Calculations on a Zn atom (bonded to 4 O; 3.51 Å from the defect) at an O vacancy (charge +2; the missing O was bonded to 1 Ga and 2 Zn; nearest metals Zn at 2.2 Å, Ga at 2.5 Å, Zn at 2.8 Å, Ga at 3.1 Å and Ga at 3.5 Å) in a-InGaZnO4 with DFT (r2SCAN) (remark: not checked against measurements; a learned potential made the glass; without the cell's charged background, about 0.2 eV higher per unit of positive charge; with the core hole its sign may differ) yield an initial-state contribution to the Zn 1s binding energy shift from the average over Zn atoms in the defect-free film of 0.42 eV and a defect-induced initial-state shift in the Zn 1s binding energy of the same atom of 0.53 eV.